Computed values

| compound | case | method | remark | highest phonon wavenumber at q = 0 (without LO–TO splitting) [cm⁻¹] |
|---|---|---|---|---|
| tetragonal diplatinum silicide | at 7.5 gigapascals | GGA-PBEsol | without LO-TO splitting | 369 |